First-principles data

cubic Cu8Ni3Co (Pm-3m); AM05; density of states within about 0.4 eV of the Fermi level 0.927 states/eV per atom; spin polarisation near the Fermi level -26.04 %; largest spin moment on one atom 1.480 μB
tetragonal CoBa2S2Br2 (I4/mmm), magnetic moments reversed on every other (101) plane; PBE; density 4.723 g/cm³; mean distance to the nearest neighbour 2.795 Å
monoclinic ordered Hf0.25Zr0.5Ti0.25Se2 (P2/m), under biaxial strain of -1% in the (100) plane; rev-vdW-DF2; density of states within about 0.4 eV of the Fermi level 0.235 states/eV per atom; energy relative to the unstrained cell 1.971 meV/atom; mean in-plane stress, positive in tension -1.237 GPa
trigonal BiInS2 (P3m1), at 4.5 GPa; rev-vdW-DF2; density 5.838 g/cm³; mean distance to the nearest neighbour 2.726 Å; shortest distance from S to its first shell of neighbours 2.726 Å; longest distance from S to its first shell of neighbours 2.726 Å; change in volume -24.98 %